{"formula": "Ca2Pt12Si7", "sg": "P-3", "case": "(10-11) surface", "xc": "DFT-r2SCAN", "surface energy [J/m2]": 1.32}
{"formula": "VCoB3", "sg": "Cmcm", "case": "(131) surface, no spin", "xc": "DFT-r2SCAN", "surface energy [J/m2]": 2.46}
{"formula": "(10-10) Mg₃In surface", "sg": "P6₃/mmc", "xc": "DFT (LDA)", "surface energy [J/m2]": 0.68}
{"formula": "(110) MnCuAl₂ surface", "sg": "P4/mmm", "xc": "DFT-r2SCAN", "surface energy [J/m2]": 1.51}
{"formula": "SrNiF4", "sg": "Cmc21", "case": "(010) surface", "xc": "r2SCAN+U", "surface energy [J/m2]": 0.45}
{"formula": "(001) Ca₄ZnO₅ surface", "sg": "I4", "xc": "DFT-r2SCAN", "surface energy [J/m2]": 0.77}
{"formula": "LiMgSbO4", "sg": "Imma", "case": "(101) surface", "xc": "r2SCAN+rVV10", "surface energy [J/m2]": 1.26}
{"formula": "(113) TiW₇ surface", "sg": "P4/mmm", "xc": "DFT-r2SCAN", "surface energy [J/m2]": 3.68}
{"formula": "(31-2) Cr₂Rh₅ surface", "sg": "C2/c", "xc": "DFT-r2SCAN", "surface energy [J/m2]": 2.31}
{"formula": "Sc2Zn", "sg": "Cmcm", "case": "(021) surface", "xc": "DFT-r2SCAN", "surface energy [J/m2]": 1.52}
{"formula": "(001) marcasite-type osmium diphosphide surface", "sg": "Pnnm", "xc": "DFT-r2SCAN", "surface energy [J/m2]": 2.06}
{"formula": "(331) ordered Mg₀.₂₅Zn₀.₇₅S surface", "sg": "P-43m", "xc": "DFT-r2SCAN", "surface energy [J/m2]": 0.77}